DFT results

At the r2SCAN+U level, ErCrTeO6 in P-31c (at 300 K) shows a median free path (heat carriers) of 63 nm, a median speed (heat carriers) of 3.0 km/s and a median lifetime (heat carriers) of 19 ps. At the r2SCAN+rVV10 and r2SCAN level, TiP2Se6 in R3 shows a largest shear thickness coupling k2 of 0.2 %, a largest clamped film e31f of 0.10 C/m² and a largest harvesting figure of 0.08 GPa.